DFT results

Crystal; Space group; System; Theory; Remark; Result; lab value
Rb2TeO4; I4/mmm; -; DFT-r2SCAN; -; electron effective mass 0.70 electron masses; -
WN; Pm-3m; +2% biaxial strain in the (001) plane, other dimensions held; DFT-r2SCAN; -; "resistivity times mean free path, ρλ (along c) 12.24 10⁻¹⁶ Ω m²; energy relative to the unstrained cell 26.06 meV/atom; mean in-plane stress, positive in tension 17.21 GPa"; -
MgZnO2; P-6m2; at 8 GPa; GLLB-SC; -; theoretical band gap 3.22 eV; Mg0.5Zn0.5O (alloy): band gap = 4.5 eV (film, metastable solid solution)
Ga4Al2N4SbP; Cm; +3% biaxial strain in the (100) plane; DFT-r2SCAN; without LO-TO splitting; highest zone-center phonon 599 cm⁻¹; -